First-principles data

Formula & System & Theory & Remark & Result \\
\hline
WCl5 adsorbed on bare hexagonal La2O3(0001) & coverage 0.83 per nm², intact & r²SCAN+rVV10 & not checked against measurements & adsorption energy (negative if bound) -3.77 eV \\
SiHMe3 adsorbed on θ-TaN(0001), with a full layer of NH in the places of the next N & coverage 1.12 per nm², intact & vdW-DF2 & not checked against measurements; an idealized termination & adsorption energy (negative if bound) -0.41 eV \\
OH on (2×2)-reconstructed GaAs(100) terminated in As–S bonded pairs & 0.78 intact molecules per nm² & r²SCAN+rVV10 & not checked against measurements; a self-trapped state could be lower; the gap nearly closes, so it's sensitive to the cell and method; a bond of the surface opens & adsorption energy (negative if bound) -2.14 eV \\
Ni(CH2CHCH2)2 adsorbed on Si-terminated NiSi2(111) precovered with 2.6 N(CH3)2 per nm² & 1.15 nm² cell & RPBE//rev-vdW-DF2 & the same calculation in rev-vdW-DF2 missed its lab check on clean surfaces & adsorption energy (negative if bound) 0.15 eV; change in adsorption energy from the clean surface (positive if weaker) 1.67 eV \\
H2 adsorbed on Mo(110) precovered with 1.7 PhMe per nm² & periodic surface cell of 1.75 square nanometres & r²SCAN+rVV10//rev-vdW-DF2 & the same calculation in rev-vdW-DF2 missed its lab check on clean surfaces; the search may have missed a lower arrangement of the layer & adsorption energy (negative if bound) -0.43 eV \\
MoF$_{6}$ adsorbed on fluorinated bixbyite In$_{2}$O$_{3}$(111) with 3.4 bridging F per nm² & 0.56 intact molecules per nm² & rev-vdW-DF2//r²SCAN+rVV10 & not checked against measurements; at best metastable, as a reacted form is lower in r2SCAN+rVV10; a bond of the surface opens & adsorption energy (negative if bound) -0.96 eV \\
octafluorocyclobutane adsorbed on fluorinated β-Ga2O3(010), with 2.9 terminal F and 8.7 bridging F per nm² & 0.73 intact molecules per nm² & RPBE-D3//r²SCAN+rVV10 & not checked against measurements; the surface is metastable, as it has a lower form & adsorption energy (negative if bound) -0.23 eV \\
SiHCl$_{3}$ adsorbed on the Si-terminated (10$\bar{1}$2) face of TaSi$_{2}$ after preadsorption of 3.9 N(CH$_{3}$)$_{2}$ species per nm² & periodic surface cell of 1.53 square nanometres & RPBE//rev-vdW-DF2 & the same calculation in rev-vdW-DF2 missed its lab check on clean surfaces & adsorption energy (negative if bound) 0.19 eV \\
Al(CH3CH(CH2)CH3)3 adsorbed on Al-terminated RuAl(100) precovered with 22.3 Ru per nm² & 1.61 nm² cell & r²SCAN+rVV10//rev-vdW-DF2 & the same calculation in rev-vdW-DF2 missed its lab check on clean surfaces; a bond is so stretched that an adsorbate may be little more than its pieces; may include the slab's own magnetism; an adsorbed state may be short-lived; it may split as it lands; the search may have missed a lower arrangement of the layer & adsorption energy (negative if bound) -4.34 eV; change in adsorption energy from the clean surface (positive if weaker) -2.52 eV \\
SiH$_{3}$Cl on Ni/Si-terminated NiSi(111) with preadsorbed Cp (1.9 nm⁻²) & periodic surface cell of 1.54 square nanometres & rev-vdW-DF2 & this method missed its lab check on clean surfaces; an adsorbed state may be short-lived & adsorption energy (negative if bound) -0.52 eV \\
PH$_{3}$ on the fully Ge–H terminated Ge(110) surface & 0.74 intact molecules per nm² & HSE06-D3//r²SCAN+rVV10 & not checked against measurements & adsorption energy (negative if bound) -0.22 eV \\
SiH$_{3}$Cl on δ-Ni$_{2}$Si(100) in the b < a < c setting, Ni-terminated, precovered with PF$_{3}$ (2.9 nm⁻²) & periodic surface cell of 1.05 square nanometres & rev-vdW-DF2 & this method missed its lab check on clean surfaces; an adsorbed state may be short-lived; it may split as it lands & adsorption energy (negative if bound) -1.61 eV; change in adsorption energy from the clean surface (positive if weaker) 0.23 eV \\
HCN adsorbed on the Ir(100) surface & - & r²SCAN+rVV10//rev-vdW-DF2 & the same calculation in rev-vdW-DF2 missed its lab check & adsorption energy (negative if bound) -2.52 eV; formation energy (against CH4(g), NH3(g) and H2(g)) 1.07 eV \\
InMe3 adsorbed on Co(0001), with a full layer of H in fcc hollows & 1.19 intact molecules per nm² & vdW-DF2 & not checked against measurements & adsorption energy (negative if bound) -0.53 eV \\
AlCl₂F on Al/Ir-terminated IrAl(110) in the presence of preadsorbed fluorine (11.7 × 10¹⁴ atoms/cm²) & 1.02 nm² cell & RPBE//rev-vdW-DF2 & the same calculation in rev-vdW-DF2 missed its lab check on clean surfaces; the surface itself rearranges; an adsorbed state may be short-lived; the layer has a lower arrangement that the search missed; may include a further rebuilding of the surface & adsorption energy (negative if bound) -0.09 eV \\
Nb(CH$_{3}$)$_{3}$Cl$_{2}$ adsorbed on the Si-terminated NbSi$_{2}$(10$\bar{1}$2) surface pre-covered by 7.8 Cl nm⁻² & periodic surface cell of 1.53 square nanometres & r²SCAN+rVV10//rev-vdW-DF2 & the same calculation in rev-vdW-DF2 missed its lab check on clean surfaces; the surface itself rearranges; an adsorbed state may be short-lived; the layer has a lower arrangement that the search missed & adsorption energy (negative if bound) -0.52 eV \\
H$_{2}$Se adsorbed on the clean C54 TiSi$_{2}$(001) surface & 0.64 intact molecules per nm² & RPBE & not checked against measurements; the thin slab distorts; the surface is metastable, as it has a lower form; at best metastable, as a reacted form is lower in r2SCAN+rVV10 & adsorption energy (negative if bound) -0.44 eV \\
HF adsorbed on Rh(111) precovered with 9.9 F per nm² & 1.01 nm² cell & r²SCAN+rVV10//rev-vdW-DF2 & the same calculation in rev-vdW-DF2 missed its lab check on clean surfaces; an adsorbed state may be short-lived; the slab's lower magnetic state isn't used & adsorption energy (negative if bound) -0.92 eV \\
aniline adsorbed on fluorinated wurtzite ZnO(0001), with 5.6 bridging F per nm² & coverage 0.92 per nm², intact & RPBE-D3//r²SCAN+rVV10 & not checked against measurements; the slab has an unscreened polarization field; a bond of the surface opens & adsorption energy (negative if bound) -2.02 eV \\
NH$_{3}$ on the Ru(0001) surface at a cod precoverage of 1.3 molecules nm⁻² & 1.59 nm² cell, cod: 1,5-cyclooctadiene & rev-vdW-DF2 & this method missed its lab check on clean surfaces & adsorption energy (negative if bound) -0.97 eV \\
O$_{3}$ adsorbed on hydroxylated tetragonal SrTiO$_{3}$(001), SrO-terminated, with 3.3 OH bridging two Sr and 3.3 lattice OH per nm² & 0.83 intact molecules per nm² & r²SCAN+rVV10 & not checked against measurements; the gap nearly closes, so it's sensitive to the cell and method; the real surface's reconstruction is left out; the surface is metastable, as it has a lower form; at best metastable, as a reacted form is lower in r2SCAN+rVV10 & adsorption energy (negative if bound) -1.02 eV \\
atomic F on the (110) facet of RhAl terminated by both Al and Rh, precovered with 15.8 Al per square nanometre & periodic surface cell of 1.01 square nanometres & RPBE//rev-vdW-DF2 & the same calculation in rev-vdW-DF2 missed its lab check on clean surfaces; the surface itself rearranges & adsorption energy (negative if bound) -5.30 eV; change in adsorption energy from the clean surface (positive if weaker) -1.01 eV \\
EtSH adsorbed on chlorinated α-Al2O3(0001), with 5.1 terminal Cl and 5.1 bridging OH per nm² & 0.73 intact molecules per nm² & ωB97M-V//r²SCAN+rVV10 & not checked against measurements & adsorption energy (negative if bound) -0.61 eV \\
Si$_{2}$H$_{6}$ on Si-terminated tetragonal MoSi$_{2}$(112) with 4.8 preadsorbed Cl atoms per nm² & periodic surface cell of 1.24 square nanometres & r²SCAN+rVV10//rev-vdW-DF2 & the same calculation in rev-vdW-DF2 missed its lab check on clean surfaces & adsorption energy (negative if bound) -0.33 eV; change in adsorption energy from the clean surface (positive if weaker) 0.05 eV \\
Al(C2H5)Cl2 adsorbed on Al-terminated Ni2Al3(10-11) & - & RPBE//rev-vdW-DF2 & the same calculation in rev-vdW-DF2 missed its lab check & adsorption energy (negative if bound) -1.58 eV; formation energy (against Al(s), CH4(g), HCl(g) and H2(g)) -2.08 eV \\
aniline adsorbed on Si(111), with one OH on each top Si atom & 0.87 intact molecules per nm² & ωB97M-V//r²SCAN+rVV10 & not checked against measurements; an idealized termination & adsorption energy (negative if bound) -0.82 eV \\
Si$_{2}$Cl$_{6}$ on CoSi(100) (Co/Si termination) precovered by N,N′-diisopropylacetamidinate at 1.3 per nm² & 1.56 nm² cell, iPr-amd: N,N'-diisopropylacetamidinate & rev-vdW-DF2 & this method missed its lab check on clean surfaces & adsorption energy (negative if bound) -1.35 eV \\
(benzene)(1,3-cyclohexadiene)ruthenium adsorbed on bare monoclinic WO3(001) & 0.92 intact molecules per nm² & RPBE-D3//r²SCAN+rVV10 & not checked against measurements; the gap nearly closes, so it's sensitive to the cell and method & adsorption energy (negative if bound) -1.45 eV \\
F(ads) on Al$_{3}$Ta(110) (Al termination, C precoverage 8.6 nm⁻²) & periodic surface cell of 1.4 square nanometres & RPBE//rev-vdW-DF2 & the same calculation in rev-vdW-DF2 missed its lab check on clean surfaces; the surface itself rearranges; the layer rearranges into a lower form than its reference; an adsorbed state may be short-lived; the layer has a lower arrangement that the search missed; may include a further rebuilding of the surface & adsorption energy (negative if bound) -6.12 eV \\
Al(C2H5)2(dmap) adsorbed on Al-terminated NiAl(100) & dmap: 1-dimethylamino-2-propoxide & r²SCAN+rVV10//rev-vdW-DF2 & the same calculation in rev-vdW-DF2 missed its lab check & adsorption energy (negative if bound) -2.51 eV; formation energy (against Al(s), CH4(g), H2O(g), NH3(g) and H2(g)) 4.06 eV \\
atomic I adsorbed on Si-terminated MnP-type RhSi(011) (axes b < a < c) precovered with 4.4 PF3 per nm² & periodic surface cell of 1.58 square nanometres & RPBE//rev-vdW-DF2 & the same calculation in rev-vdW-DF2 missed its lab check on clean surfaces & adsorption energy (negative if bound) -1.34 eV; change in adsorption energy from the clean surface (positive if weaker) 0.57 eV \\
HNEt2 adsorbed on bare monoclinic HfO2(-111) & 0.76 intact molecules per nm² & rev-vdW-DF2//r²SCAN+rVV10 & - & adsorption energy (negative if bound) -1.46 eV \\